Calculated properties

formula	symmetry	system	method	remark	formation energy [eV/atom]	measured
Cs2AgCuBr6	I4/mmm	-	PET-OMat-S (machine-learned potential)	-	-1.07	-
La8CuSn2	P-1	-	GGA-PBEsol	-	-0.35	-
Nb2MoAl	Ama2	-	r²SCAN	-	-0.24	-
TaN	I4_1md	-	HSE	-	-1.25	TaN (phase not stated): formation enthalpy -58.2 kcal/mol (298 K)
BiSb2Te4	R-3m	-	BEEF-vdW	-	-0.09	-
Ca2NBr	R-3m	-	GGA-PBEsol	-	-1.54	-
Ta3Ru2Al	P4/mmm	-	GGA-PBEsol	-	-0.23	-
PtNb2S4Se2	C2/m	sheet, 1 layer	SOGGA	doubtful: it includes the strain energy of another functional's geometry	-0.83	-